Simulation summary

With DD-PBE0 on HSE06 geometries, we obtain for Au on Si's site in 4H-SiC [P63mc] (4H polytype, charge 0, spin 3/2, on the hexagonal site of Si, about C3v symmetry, nucleus: C with 3 Si at 1.85 to 1.86 Å and 1 Au at 2.12 Å, 2.12 Å from the atom with the most spin, mean of 3 alike) an A_iso(¹³C) of 10.2 MHz, a ¹³C anisotropic hyperfine parameter b (A∥ = a + 2b) of 10.4 MHz and a Voronoi atomic spin population ρ of 0.386 electrons.